Simulation summary

At the ωB97X-D3(BJ) level, gaseous Nb(O)H3 (name: trihydridooxoniobium) shows a zero point energy (ZPE) of 0.611 eV, a lowest normal-mode frequency (harmonic) of 582 1/cm and a highest harmonic frequency ω_max of 1878 1/cm.
According to ωB97X-D3(BJ), gaseous Sb(SiMe3)3⁺ (doublet, cation of: tris(trimethylsilyl)antimony) has a zero point energy (ZPE) of 9.197 eV.
According to ωB97X-D3(BJ), gaseous RhCl(PF3) (name: chloro(trifluorophosphine)rhodium) (remark: a ground state's spin is unsure) has a zero point energy (ZPE) of 0.317 eV, a lowest normal-mode frequency (harmonic) of 49 1/cm and a highest harmonic frequency ω_max of 921 1/cm.
According to ωB97X-D3(BJ), gaseous Ti(OEt)2 (name: diethoxotitanium) has a zero point energy (ZPE) of 3.830 eV.
At the ωB97X-D3(BJ) level, gaseous SH(OiPr)⁺ (doublet, cation of: hydrido(isopropoxo)sulfur) (remark: the ion is at best metastable) shows a zero point energy (ZPE) of 2.941 eV.
According to ωB97X-D3(BJ), gaseous Si(nPr)F3⁻ (doublet, anion of: trifluoro(propyl)silane) (remark: the ion is at best metastable) has a zero point energy (ZPE) of 2.758 eV.
According to ωB97X-D3(BJ), gaseous Ir(MeCp)(CO)2 (name: dicarbonyl(methylcyclopentadienyl)iridium) has a zero point energy (ZPE) of 3.549 eV.
At the ωB97X-D3(BJ) level, gaseous Pt(PMe3)⁻ (doublet, anion of: (trimethylphosphine)platinum) (remark: more diffuse functions might bind the anion more) shows a zero point energy (ZPE) of 3.110 eV.
At the ωB97X-D3(BJ) level, gaseous InH3(PMe3) (name: trihydrido(trimethylphosphine)indium) shows a zero point energy (ZPE) of 3.622 eV.
According to ωB97X-D3(BJ), gaseous InMe2(nBu)⁺ (doublet, cation of: butyldimethylindium) has a zero point energy (ZPE) of 5.247 eV.
According to ωB97X-D3(BJ), gaseous ZrCpMe3⁺ (doublet, cation of: (cyclopentadienyl)trimethylzirconium) has a zero point energy (ZPE) of 5.059 eV.
According to ωB97X-D3(BJ), gaseous SnH3I⁺ (doublet, cation of: trihydridoiodotin) has a zero point energy (ZPE) of 0.564 eV, a lowest normal-mode frequency (harmonic) of 152 1/cm and a highest harmonic frequency ω_max of 2084 1/cm.
At the ωB97X-D3(BJ) level, gaseous nPrSH⁺ (doublet, cation of: 1-propanethiol) shows a zero point energy (ZPE) of 2.805 eV.
According to ωB97X-D3(BJ), gaseous AlH3(py)⁺ (doublet, cation of: trihydrido(pyridine)aluminium) has a zero point energy (ZPE) of 3.012 eV.
At the ωB97X-D3(BJ) level, gaseous TiH2⁺ (quartet, rearranged, cation of: titanium dihydride) shows a zero point energy (ZPE) of 0.385 eV.
According to ωB97X-D3(BJ), gaseous MoCp(CO)(NO)⁺ (doublet, cation of: carbonyl(cyclopentadienyl)(nitrosyl)molybdenum) has a zero point energy (ZPE) of 2.777 eV.